Computed values

otherwise clean Si(001)-2×1, with its top layer of Ge, reaction SiHCl* → Si* + HCl(g) (elimination from an adsorbed fragment; the group's Cl leaves with one of its own H atoms) bridging neighbouring atoms of two dimers in one row (Ge and Ge), 2.36 nm² cell; r²SCAN+rVV10 (remark: the saddle covers only part of the step); d(Cl–H) at the TS (bond formed) 2.64 angstrom; d(Si–Cl) at the TS (bond cleaved) 2.35 angstrom; d(Si–H) at the TS (bond cleaved) 1.49 angstrom; lower bound on the TS imaginary frequency 107 cm-1